First-principles data

crystal & space group & theory & density [g/cm³] & energy above competing phases [meV/atom] \\
\hline
Ge2SiP3 & C2/m & r2SCAN+D4 & 3.45 & 25 \\